gas-phase reaction Ca(NH2)2 → Ca(NH2) + NH2 by r2SCAN-D4//PBE0-D3(BJ) (remark: not checked against measurements) -> bond dissociation enthalpy at 298 K 307.5 kJ/mol
gas-phase reaction SnH3(NMe2) → SnH2(NMe2) + H by ωB97M-V//PBE0-D3(BJ) -> bond dissociation enthalpy at 298 K 297.3 kJ/mol, Gibbs energy of reaction at 298 K and 1 bar 263 kJ/mol, Gibbs energy of reaction at 500 K and 1 bar 238 kJ/mol, Gibbs energy of reaction at 700 K and 1 bar 213 kJ/mol
gas-phase reaction Bi(NEt2)3 → Bi(NEt2)2 + NEt2 by r2SCAN-D4//PBE0-D3(BJ) (remark: not checked against measurements) -> bond dissociation enthalpy at 298 K 163.3 kJ/mol
the gas-phase reaction SiMe3(SiMe3) → SiMe3 + SiMe3 by PBE0-D3(BJ) -> bond dissociation enthalpy at 298 K 318.0 kJ/mol, reaction entropy at 298 K and 1 bar 187 J/(mol K)
the gas-phase reaction MgEtCl → MgCl + Et by CCSD(T)//PBE0-D3(BJ) (remark: not checked against measurements) -> bond dissociation enthalpy at 298 K 238.4 kJ/mol
gas-phase reaction ZnCl(NCO) → ZnCl + NCO by r2SCAN-D4//PBE0-D3(BJ) (remark: not checked against measurements) -> bond dissociation enthalpy at 298 K 403.6 kJ/mol
gas-phase reaction ZnH(OtBu) → Zn(OtBu) + H by ωB97M(2)//PBE0-D3(BJ) -> bond dissociation enthalpy at 298 K 340.5 kJ/mol
gas-phase reaction BF3 → BF2 + F by ωB97M-V//PBE0-D3(BJ) (remark: not checked against measurements) -> bond dissociation enthalpy at 298 K 712.7 kJ/mol, Gibbs energy of reaction at 298 K and 1 bar 668 kJ/mol, Gibbs energy of reaction at 500 K and 1 bar 637 kJ/mol, Gibbs energy of reaction at 700 K and 1 bar 606 kJ/mol
gas-phase reaction Si(CF3)Cl3 → SiCl3 + CF3 by r2SCAN-D4//PBE0-D3(BJ) -> bond dissociation enthalpy at 298 K 319.2 kJ/mol
gas-phase reaction BCl(OH)2 → BCl(OH) + OH by ωB97M(2)//PBE0-D3(BJ) (remark: not checked against measurements) -> bond dissociation enthalpy at 298 K 616.5 kJ/mol
gas-phase reaction SeH(OiPr) → SeH + OiPr by ωB97M-V//PBE0-D3(BJ) (remark: not checked against measurements) -> bond dissociation enthalpy at 298 K 214.0 kJ/mol, Gibbs energy of reaction at 298 K and 1 bar 169 kJ/mol, Gibbs energy of reaction at 500 K and 1 bar 138 kJ/mol, Gibbs energy of reaction at 700 K and 1 bar 107 kJ/mol
the gas-phase reaction GaH2Cl → GaH2 + Cl by PBE0-D3(BJ) (remark: not checked against measurements) -> bond dissociation enthalpy at 298 K 440.7 kJ/mol, reaction entropy at 298 K and 1 bar 125 J/(mol K)
gas-phase reaction SnHI3 → SnHI2 + I by ωB97M(2)//PBE0-D3(BJ) -> bond dissociation enthalpy at 298 K 247.0 kJ/mol
gas-phase reaction NbCl4(NiPr2) → NbCl4 + NiPr2 by PBE0-D3(BJ) (remark: not checked against measurements) -> bond dissociation enthalpy at 298 K 239.8 kJ/mol, reaction entropy at 298 K and 1 bar 207 J/(mol K)
gas-phase reaction ZrEt(OMe)3 → ZrEt(OMe)2 + OMe by r2SCAN-D4//PBE0-D3(BJ) (remark: not checked against measurements) -> bond dissociation enthalpy at 298 K 462.3 kJ/mol
gas-phase reaction Zr(OH)2 → Zr(OH) + OH by r2SCAN-D4//PBE0-D3(BJ) (remark: not checked against measurements; a ground state's spin is unsure) -> bond dissociation enthalpy at 298 K 536.2 kJ/mol
the gas-phase reaction SiPh(OMe)3 → Si(OMe)3 + Ph by r2SCAN-D4//PBE0-D3(BJ) (remark: not checked against measurements) -> bond dissociation enthalpy at 298 K 411.2 kJ/mol
the gas-phase reaction Cr(CO)5(NH3) → Cr(CO)5 + NH3 by CCSD(T)//PBE0-D3(BJ) (remark: the program warned about an electronic state) -> bond dissociation enthalpy at 298 K 125.6 kJ/mol
gas-phase reaction MoCl5(py) → MoCl5 + pyridine, py: pyridine by ωB97M-V//PBE0-D3(BJ) (remark: this method missed its lab check) -> bond dissociation enthalpy at 298 K 106.2 kJ/mol, Gibbs energy of reaction at 298 K and 1 bar 56 kJ/mol, Gibbs energy of reaction at 500 K and 1 bar 20 kJ/mol, Gibbs energy of reaction at 700 K and 1 bar -15 kJ/mol
gas-phase reaction MgCl(NH2) → MgCl + NH2 by r2SCAN-D4//PBE0-D3(BJ) (remark: not checked against measurements) -> bond dissociation enthalpy at 298 K 324.8 kJ/mol
gas-phase reaction AlH3(py) → AlH3 + pyridine, py: pyridine by ωB97M(2)//PBE0-D3(BJ) (remark: this method missed its lab check) -> bond dissociation enthalpy at 298 K 124.9 kJ/mol
gas-phase reaction NbHF4 → NbF4 + H by ωB97M-V//PBE0-D3(BJ) (remark: not checked against measurements) -> bond dissociation enthalpy at 298 K 227.3 kJ/mol, Gibbs energy of reaction at 298 K and 1 bar 192 kJ/mol, Gibbs energy of reaction at 500 K and 1 bar 168 kJ/mol, Gibbs energy of reaction at 700 K and 1 bar 143 kJ/mol
the gas-phase reaction TeH(iBu) → TeH + iBu by ωB97M-V//PBE0-D3(BJ) (remark: spin-orbit coupling is treated only roughly) -> bond dissociation enthalpy at 298 K 212.5 kJ/mol, Gibbs energy of reaction at 298 K and 1 bar 165 kJ/mol, Gibbs energy of reaction at 500 K and 1 bar 133 kJ/mol, Gibbs energy of reaction at 700 K and 1 bar 100 kJ/mol
gas-phase reaction AuCl(PMe3) → AuCl + PMe3 by CCSD(T)//PBE0-D3(BJ) -> bond dissociation enthalpy at 298 K 294.6 kJ/mol
gas-phase reaction Ti(NMe2)3(OiPr) → Ti(NMe2)3 + OiPr by ωB97M(2)//PBE0-D3(BJ) (remark: not checked against measurements) -> bond dissociation enthalpy at 298 K 457.9 kJ/mol
gas-phase reaction TiF(NMe2)3 → TiF(NMe2)2 + NMe2 by ωB97M-V//PBE0-D3(BJ) (remark: not checked against measurements; unsure, as CCSD(T) disagrees) -> bond dissociation enthalpy at 298 K 310.3 kJ/mol, Gibbs energy of reaction at 298 K and 1 bar 251 kJ/mol, Gibbs energy of reaction at 500 K and 1 bar 209 kJ/mol, Gibbs energy of reaction at 700 K and 1 bar 169 kJ/mol
gas-phase reaction ZrCl2(NMe2)2 → ZrCl2(NMe2) + NMe2 by CCSD(T)//PBE0-D3(BJ) (remark: not checked against measurements) -> bond dissociation enthalpy at 298 K 377.7 kJ/mol
the gas-phase reaction SnMe3(tBu) → SnMe3 + tBu by ωB97M-V//PBE0-D3(BJ) -> bond dissociation enthalpy at 298 K 252.5 kJ/mol, Gibbs energy of reaction at 298 K and 1 bar 193 kJ/mol, Gibbs energy of reaction at 500 K and 1 bar 152 kJ/mol, Gibbs energy of reaction at 700 K and 1 bar 111 kJ/mol
gas-phase reaction TiMeCl3 → TiMeCl2 + Cl by PBE0-D3(BJ) -> bond dissociation enthalpy at 298 K 405.6 kJ/mol, reaction entropy at 298 K and 1 bar 152 J/(mol K)
the gas-phase reaction AuMe3(N2) → AuMe3 + N2 by PBE0-D3(BJ) (remark: this method missed its lab check) -> bond dissociation enthalpy at 298 K 32.3 kJ/mol, reaction entropy at 298 K and 1 bar 145 J/(mol K)
gas-phase reaction ZnMeBr → ZnMe + Br by CCSD(T)//PBE0-D3(BJ) -> bond dissociation enthalpy at 298 K 409.6 kJ/mol
the gas-phase reaction Rh(acac)(cod) → Rh(cod) + acac, acac: acetylacetonato, cod: 1,5-cyclooctadiene by ωB97M(2)//PBE0-D3(BJ) (remark: not checked against measurements) -> bond dissociation enthalpy at 298 K 446.4 kJ/mol